Computed values

We ran r2SCAN on orthorhombic Ni4 Si1 Y1 (Cmmm) and found that its E_form is -0.59 eV/atom.
When CsCl-type cesium bromide is calculated with r2SCAN+rVV10, the E_form is -2.06 eV/atom. When CsBr (Pm-3m) is measured, the formation enthalpy is -395 kJ/mol (298 K).
We ran HSE06 on monoclinic Li1 O8 Ta3 (P2_1/c) and found that its E_form is -2.89 eV/atom.
We ran r2SCAN+rVV10 on hexagonal Ca2 Mg1 Te3 (P6_3/mmc) and found that its E_form is -1.59 eV/atom.
We ran r2SCAN on triclinic C22 Cs2 Hg3 (P-1) and found that its E_form is -0.04 eV/atom.
We ran r2SCAN+U+rVV10 on O1-nickel dioxide and found that its E_form is -0.67 eV/atom.
We ran HSE06+D3 on chalcopyrite GaAlAs2 and found that its E_form is -0.48 eV/atom.
We ran r2SCAN on monoclinic La1 Pd4 Ra3 (P2_1/m) and found that its E_form is -0.56 eV/atom.
When tetragonal O40 Si8 Sr23 Xe1 (P4) is calculated with r2SCAN, the E_form is -3.10 eV/atom.
When Mg12Zn12In2Te13Se13 (R3) is calculated with HSEsol, the E_form is -0.91 eV/atom.
When orthorhombic Ag1 Ba2 O3 (Immm) is calculated with r2SCAN+rVV10, the E_form is -2.11 eV/atom.
When CsPaO3 (P63/mmc) is calculated with r2SCAN, the E_form is -3.28 eV/atom.
When tetragonal Ga1 In1 N4 Sn1 Zn1 (I-4) is calculated with r2SCAN, the E_form is -0.21 eV/atom.
We ran r2SCAN on monoclinic Gd1 Li1 N4 Si2 (Pc) and found that its E_form is -1.41 eV/atom.
We ran r2SCAN on Cs3Ir2H9 (R-3c) and found that its E_form is -0.37 eV/atom.
When hexagonal As4 Nb9 S8 (P-62m) is calculated with B3LYP, the E_form is -0.93 eV/atom.
We ran r2SCAN on rhombohedral Mg1 Sr1 Te2 (R-3m) and found that its E_form is -1.48 eV/atom.
When orthorhombic Cu2 O4 W1 (Pbcn) is calculated with r2SCAN, the E_form is -1.52 eV/atom.
We ran HSEsol on Tl9GaTi3O12 (P1) and found that its E_form is -1.70 eV/atom.
When Rb2Ge2Se5 (Cm) is calculated with r2SCAN+rVV10, the E_form is -0.77 eV/atom.
We ran r2SCAN on rhombohedral Ba8 O24 Ta4 Zr3 (R-3m) and found that its E_form is -3.40 eV/atom.
When monoclinic Ag1 Mn1 Pd14 S16 (C2) is calculated with r2SCAN, the E_form is -0.46 eV/atom.
When orthorhombic Cu1 Li1 Se4 Y2 (Pmc2_1) is calculated with r2SCAN, the E_form is -1.66 eV/atom.
We ran r2SCAN on orthorhombic C2 Cr2 Mo1 (Cmcm) and found that its E_form is 0.07 eV/atom.